Simulation summary

bond-breaking step that turns adsorbed CH₃NH into adsorbed CH₂NH plus hydrogen adatom on Ni/Si-terminated NiSi(111) by rev-vdW-DF2 (remark: this method missed its lab check; the barrier may be too low, as DFT didn't follow the whole path) → activation barrier relative to the adsorbed reactant 0.95 eV